Computed values

Si vacancy with added H near the interface of HfO2/SiO2 on Si0.75Ge0.25(001) strained to Si, 3.1 Å into the Si0.75Ge0.25 from interface 1, the upper (001) face of Si0.75Ge0.25 against SiO2 by DFT-r2SCAN (remark: one site in one model; the defect moves or rebonds away from this site; not checked against measurements) => hydrogen binding energy (positive when bound, relative to the free atom) for a charge-conserving reaction at q = -2 2.59 eV, H binding energy Eb (free-atom reference, positive if bound, EF at Si₀.₇₅Ge₀.₂₅ midgap) 3.04 eV, energy released on binding a free H atom with the Fermi level at the bottom of the Si₀.₇₅Ge₀.₂₅ conduction band 2.75 eV
O interstitial in amorphous In-Zn-O (In:Zn = 5:1), at a site where it rests at charge 0 as a peroxide ion, with O bonded to Zn at 1.95 Å, In at 2.36 Å, and O bonded to Zn at 2.12 Å, In at 2.15 Å by DD-PBE0 (remark: a learned potential made the glass; not checked against measurements, and a related check on crystals missed; a single hole may be bound too weakly; one site in one model; includes a lasting rearrangement of the glass) => (0/−) thermodynamic transition level below the conduction band edge 0.17 eV, (0/−) thermodynamic transition level above the valence band edge 2.37 eV
amorphous In-Ga oxide (In:Ga = 2:1), In atom (bonded to 5 O; 3.27 Å from the defect) at an O vacancy holding two H (charge 0; as two H on metals; the missing O was bonded to 1 In and 2 Ga; nearest metals Ga at 2.0 Å, Ga at 2.1 Å, In at 2.4 Å, In at 2.9 Å and Ga at 3.6 Å) by DFT-r2SCAN (remark: such values missed their lab check, which had only other elements; a learned potential made the glass) => quadrupole coupling constant C_Q of ¹¹⁵In 206 MHz, quadrupolar asymmetry parameter ηQ 0.58
zinc blende GaN with Ca on 8.33% of the cation sites and Nb on 4.17% of the cation sites, stress-free, one quasi-random Ga42Ca4Nb2N48 cell by DFT-r2SCAN (remark: not checked against measurements) => lattice constant a 4.576 angstrom
V_Ga near the interface of pseudomorphic Al₀.₂₅Ga₀.₇₅N on GaN(0001), 1.6 Å into the GaN from interface 2, the N face, (000-1), of GaN against Al0.25Ga0.75N, at a site bonded to 4 N, Fermi level at the VBM of GaN, against α-Ga by HISS (remark: one site in one model; a hybrid's energy for a metal is a doubtful reference; not checked against measurements) => formation energy of the defect with charge q = 0 8.17 eV, formation energy of the defect with charge q = -1 9.74 eV, formation energy of the defect with charge q = -2 12.00 eV, formation energy of the defect with charge q = -3 14.69 eV
fluorine incorporated in place of oxygen in an amorphous oxide of In, Ga and Zn in the atomic ratio 1:1:2, at an O site originally bonded to Ga at 1.90 Å, Zn at 2.08 Å, In at 2.09 Å, Zn at 2.25 Å by DFT-HSE06 (remark: a learned potential made the glass; not checked against measurements; one site in one model; includes a lasting rearrangement of the glass) => Fermi level, counted upwards from the conduction band minimum, at which the ion takes two electrons and parts into a neutral O vacancy and a distant ion (charge +1) -0.13 eV
N₂H₄ on the (110) surface of molybdenum precovered with 1.1 C₆H₆ species per nm², 1.75 nm² cell by r2SCAN+rVV10//rev-vdW-DF2 (remark: the same calculation in rev-vdW-DF2 missed its lab check on clean surfaces; the clean surface's cell may differ in width) => change in adsorbate binding energy from the clean surface (positive = weakened, negative = strengthened) 0.26 eV
Hf₀.₅Zr₀.₅O₂ in the tetragonal P42/nmc phase with 6.25% zinc and 6.25% tungsten substitution on the cation sublattice, stress-free, one quasi-random Hf14Zr14Zn2W2O64 cell by DFT-r2SCAN (remark: not checked against measurements; the tetragonal cell has distorted in this method) => shortest cell edge in the pseudocubic setting 5.073 angstrom, intermediate pseudocubic lattice constant 5.086 angstrom, maximum pseudocubic lattice parameter 5.276 angstrom
LaCl3(10-10), reaction La* + 3 Cl* + H2(g) → La vacancy + LaHCl2(g) + HCl(g) at a top La atom (originally bonded to 8 Cl), 1.96 nm² cell by RPBE//r2SCAN+rVV10 (remark: r2SCAN+rVV10 missed its lab check on which materials etch) => overall reaction energy per atom removed 4.54 eV
non-crystalline As₂Se₃, reaction Se-Se + H2O → Se-OH + H-Se of one molecule with one Se-Se bond, at one 2.36 Å bond picked for a low transition state, with the attacked Se bonded to 1 Se and 1 As, and the leaving Se to 1 Se and 1 As at an angle of 99° to the bond by r2SCAN on r2SCAN+rVV10 geometries (remark: barely checked against measurements; a learned potential made the glass; probably about 0.2 eV too low, to judge by coupled cluster on molecules; a higher saddle may lie on the way) => saddle-point energy (isolated molecule + pristine glass taken as zero) 1.41 eV, ΔE‡ relative to the molecule's lowest minimum beside the bond 1.42 eV
zinc blende indium phosphide [F-43m], hydrogen-tin pair (Hᵢ–Sn_In), charge 0, C3v symmetry, local vibrational mode: the highest of 4, mainly a stretch of P-H by DFT-r2SCAN => mode frequency (harmonic) 2216 1/cm, harmonic vibrational frequency (64-site supercell, single k-point) 2195 1/cm, ω_harm (defect H → D) 1588 1/cm
an extra Mo atom in amorphous Al3O3N, charge +4, Fermi level at mid-gap, mean over cells' lowest sites by HSE06 on r2SCAN geometries (remark: not checked against measurements; a learned potential made the glass; the glass settled further in some cells) => E_sol (ref. free Mo atom) -1.13 eV
surface reaction NH₃(ads) + F(ads) → NH₂(ads) + HF(ads) on Al/Ru-terminated RuAl(110) by rev-vdW-DF2 (remark: this method missed its lab check) => energy barrier measured from the isolated adsorbed reactants 1.28 eV
Si(100)(2×1)-Cl, one Cl atop each dimer atom, etch step (*Si)2SnCl2 + Cl(g) → (*Si)SnCl3 + *Si• (Cl• breaking the Sn-Si back bond, from the Sn side; once the site has reacted with 1 Cl2; Sn in place of the reacting Si atom), 1.18 nm² cell by r2SCAN+rVV10 (remark: a structure isn't fully relaxed; includes the strain of a crowded layer; its electronic state is in doubt) => ZPE(TS) − ZPE(adsorbed state) -0.01 eV
C5H6(a) → C5H5(a) + H(a) on Ti₅Si₃(0001) (Si/Ti-terminated) by rev-vdW-DF2 (remark: the program warned about an electronic state) => C-H bond length in the transition state (breaking bond) 1.45 angstrom, magnitude of the imaginary frequency at the transition state in the rigid-slab approximation 839 1/cm, net adsorbate charge at the transition state from Bader analysis -0.87 e, ZPE correction to the forward barrier -0.11 eV
amorphous GeSe2, reaction Se-Se + CH3OH → Se-OCH3 + H-Se of one molecule with one Se-Se bond, at one 2.34 Å bond picked as typical, with the attacked Se bonded to 1 Se and 1 Ge, and the leaving Se to 1 Se and 1 Ge at an angle of 98° to the bond by PBE0-D3(BJ) on r2SCAN+rVV10 geometries (remark: the same calculation in r2SCAN+rVV10 missed its lab check on reaction energies; a learned potential made the glass; counted from a lower form of the glass) => energy of reaction from the separated gas molecule and glass, negative when energetically favored 1.05 eV
W_i in amorphous Zr₂Al₂O₇, Fermi level at mid-gap by DFT-r2SCAN (remark: not checked against measurements; a learned potential made the glass) => lowest-energy charge state 5 e
formation of HCO* and OH* from HCOOH* on iridium (111) precovered with CO at an areal density of 7.8 × 10¹⁴ cm⁻², 1.03 nm² cell by rev-vdW-DF2 (remark: this method missed its lab check on clean surfaces' barriers; the layer rearranges into a higher form than its reference, and a lower one may exist) => reaction barrier measured from the adsorbed reactant 0.66 eV, activation barrier for the back reaction starting from separately adsorbed products 0.20 eV, change in apparent activation energy relative to the clean surface, both measured from the gas phase 0.51 eV
SiO₂/4H-SiC(11-20) interface, C atom (bonded to 4 Si at 1.83 to 1.90 Å; 3.1 Å from the defect's centre; 2.2 Å into the 4H-SiC from the interface) at Si on C's site (charge 0; 3.7 Å into the 4H-SiC from the interface) in a stack by PBEsol ΔSCF on HSE06 geometries (remark: atoms' shifts narrowly missed their lab check; one small model of the interface) => C 1s binding energy minus its average over interior sites of the 4H-SiC without the defect -0.02 eV, C 1s core-level shift in the initial-state approximation, relative to the average for atoms inside the 4H-SiC in the absence of the defect -0.08 eV, final-state shift ΔE_final(C 1s) vs. the mean line inside defect-free 4H-SiC 0.06 eV
amorphous In-Ga oxide (In:Ga = 1:2), Ga atom (neighbours O at 1.84, 1.86 and 1.88 Å; nearest metal Ga at 3.01 Å; 2.94 Å from the defect) with the most spin in its sphere at an O vacancy holding one H (charge 0; as H on metal; the missing O was bonded to 1 In and 2 Ga; nearest metals Ga at 1.8 Å, In at 2.2 Å, Ga at 2.3 Å, Ga at 3.3 Å and Ga at 3.7 Å) by HSE06 on r2SCAN geometries (remark: a learned potential made the glass; this form is never the stable one in HSE06) => Ns↑ − Ns↓ in the atom's PAW sphere 0.133 electrons, p-projected spin density integrated over the atomic PAW sphere 0.124 electrons, on-site d spin population (PAW sphere) 0.004 electrons
wurtzite gallium nitride [P6₃mc], magnesium-magnesium pair (Mg_Ga–Mg_Ga), charge -1, spin 1/2, about Cs symmetry, nucleus: Ga with 4 N at 1.92 to 1.97 Å, 4.53 Å from the atom with the most spin, mean of 2 alike by DFT-HSE06 (remark: the isotropic part lacks core polarization) => smallest-magnitude principal value of the ⁶⁹Ga hyperfine tensor -9.69 MHz, intermediate-magnitude principal value of the ⁶⁹Ga hyperfine tensor -13.1 MHz, gallium-69 hyperfine parameter along the principal axis of strongest coupling -13.6 MHz
pristine Ge(100) in the p(2×2) buckled-dimer reconstruction after an uptake of 0.8 O atoms nm⁻², recoil ejection of O from the surface, kick along the outward normal to the O atom, which has 2 O-Ge bonds to the surface and is outermost, 1.28 nm² cell at 0 K by r2SCAN molecular dynamics (remark: not checked against measurements) => estimated outward kinetic energy Ek retained by the oxygen atom after ejection by a recoil of 7.036 eV 0.42 eV, estimated outward kinetic energy Ek retained by the oxygen atom after ejection by a recoil of 8.885 eV 2.54 eV
the aqueous cleavage of the Si-O bond of SiF3-OPO(OH)2 (a cluster model of phosphosilicate glass) by water, 3 further explicit waters, in pure water, associative path by ωB97M-V/C-PCM//B3LYP-D4 (remark: this method missed its lab check) => free energy of intermediate 2 (an adduct) with respect to the isolated reactants at 25 °C -37.0 kJ/mol
monoclinic boron carbide [Cm], interstitial lithium atom by DFT-HSE06 (remark: this charge state isn't settled) => nearest-neighbour Li–B distance, charge state -1 1.92 angstrom